Simulation summary

Within DFT-PBEsol, intermetallic IrCu2 in I4/mmm is found to have a bulk modulus of 224 GPa.
TiAl3-type TaGa3 (cell parameters taken from TaAl3) was studied in DFT-PBE, where its calculated band gap equals 0.0 eV.